Computed values

In the lab, NaBiSe2 (NaCl type, disordered cations, Fm-3m) shows a density of 6.4 g/cm³ (powder, pycnometer). Calculations on NaBiSe2 (sodium bismuth selenide) (space group P41212) with DFT-r2SCAN yield a mass per unit volume of 5.93 g/cm^3 and an energy above the convex hull of competing phases of 27 meV/atom.
Calculations on Ta3Au2C2 (tantalum gold carbide) (space group R-3m) with DFT-r2SCAN yield an atomic volume of 14.2 A^3/atom.
With DFT-HSE06, we obtain for LiCd2AlTe4 (space group I-4) a computed band gap of 2.30 eV.
Calculations on the (112) face of HfVP (hafnium vanadium phosphide) (space group Pnma) with DFT-r2SCAN yield a work function φ of 3.94 eV.
Calculations on intermetallic Ti20Ga7Sn8 (space group Pmma) with DFT-r2SCAN yield a computed band gap of 0.00 eV.
With DFT-r2SCAN, we obtain for the (20-1) face of W7NpBa15KO40 (space group Cm) a γ_surf of 0.55 J m⁻².
With r2SCAN+rVV10, we obtain for ordered Ga1.5Al5.5O9 (space group R32) (non-spin-polarized) a mass per unit volume of 3.57 g/cm^3 and an E_coh of 6.12 eV per atom.
Calculations on Ti10Ge7 (titanium germanide) (space group P-31m) with DFT-r2SCAN yield a net magnetization of 0.00 μB/atom.
With DFT-r2SCAN, we obtain for Zr10ON10 (space group P1) a mass per unit volume of 6.83 g/cm^3, an energy above the convex hull of competing phases of 38 meV/atom, an E_coh of 7.15 eV per atom and an electronic density of states at the Fermi level N(EF) of 0.13 per eV per atom.
Calculations on the (001) face of ordered Pd2In0.5Al0.5 (space group P4/nmm) with RPBE yield a ΔE_H (RPBE) of 0.03 eV.
With DFT-r2SCAN, we obtain for TbCrSi (terbium chromium silicide) (space group P4/nmm) (remark: 4f moments left out) a net magnetization of 0.00 μB/atom.
Calculations on Hf8Tl2Al2N5 (space group P-3m1) with DFT-PBEsol yield an atomic volume of 15.4 A^3/atom.
Calculations on Si9O4N6 (space group P21) with DFT-r2SCAN yield a B0 of 126 GPa.
Calculations on CoPdO2 (cobalt palladium oxide) (space group C2/m) with r2SCAN+U yield a mass per unit volume of 7.55 g/cm^3 and an energy above the convex hull of competing phases of 161 meV/atom.
With DFT-r2SCAN, we obtain for the (130) face of PtGe2O6 (space group Pbcn) a γ_surf of 1.40 J m⁻².
Calculations on YCoC2 (yttrium cobalt carbide) (space group P41) with DFT-r2SCAN yield an atomic volume of 12.0 A^3/atom.
With DFT-HSE06, we obtain for Cs2Mo3O10 (cesium molybdenum oxide) (space group C2/c) a computed Eg^dir of 5.01 eV.
With DFT-HSE06, we obtain for Cs3AlP2 (cesium aluminum phosphide) (space group C2/m) a computed band gap of 1.88 eV.
With DFT-r2SCAN, we obtain for Tb6FeSb2 (terbium iron antimonide) (space group P-62m) a mass per unit volume of 8.44 g/cm^3 and an electronic density of states at the Fermi level N(EF) of 0.75 per eV per atom.
With DFT-r2SCAN, we obtain for the (10-12) surface of TiNiRh2 (space group P63/mmc) a work function φ of 4.57 eV.
With DFT-r2SCAN, we obtain for intermetallic TaMo4 (space group I4/mmm) a B0 of 261 GPa.
Calculations on the (231) face of intermetallic Ir4Zn (space group I4/m) with DFT-r2SCAN yield a work function φ of 5.00 eV.
With DFT-HSE06, we obtain for TiDy10Si9O34 (space group Cm) (remark: 4f levels left out) a computed band gap of 3.83 eV.
With DFT-HSE06, we obtain for GaCuGeSiP4 (space group I-4) a computed band gap of 1.49 eV.
With DFT-r2SCAN, we obtain for NiHf(BO3)2 (space group R-3) a B0 of 175 GPa.
With HSE06 with spin-orbit coupling, we obtain for In2GaAl14Sb17 (space group Cm) a computed band gap of 1.19 eV.
Calculations on Mn8Co6Si4Bi5 (space group Cmmm) with DFT-r2SCAN yield a mass per unit volume of 8.37 g/cm^3, an energy above the convex hull of competing phases of 306 meV/atom, an E_coh of 3.67 eV per atom and an electronic density of states at the Fermi level N(EF) of 0.44 per eV per atom.
Calculations on GaGeSe (space group R-3m) with r2SCAN+rVV10 yield a ΔHf of -0.44 eV per atom.
With DFT-r2SCAN, we obtain for intermetallic LiSm4Ni (space group F-43m) a mass per unit volume of 6.77 g/cm^3 and an electronic density of states at the Fermi level N(EF) of 0.99 per eV per atom.
With r2SCAN+rVV10, we obtain for the (2-10) face of InZn4AsSe4 (space group P1) a γ_surf of 0.58 J m⁻².
With r2SCAN+rVV10, we obtain for a neutral In vacancy in LiAgIn2Se4 (space group P2/m) (In-rich) a formation energy of 2.60 eV.
With DFT-PBEsol, we obtain for Ta3CdCaTl3O14 (space group C2/c) a shear elastic modulus of 59 GPa and a Young's modulus (Y) of 156 GPa.